DFT results

Compound  System  Functional  Lowest spin population on an individual chlorine atom from Hirshfeld analysis  Highest chlorine atomic spin population (Hirshfeld)
gaseous Hf(SiH3)Cl3⁻  doublet, anion of: trichloro(silyl)hafnium  ωB97X-D3(BJ)  0.03  0.04
gaseous TaEtCl4⁻  doublet, anion of: tetrachloro(ethyl)tantalum  ωB97X-D3(BJ)  0.00  0.07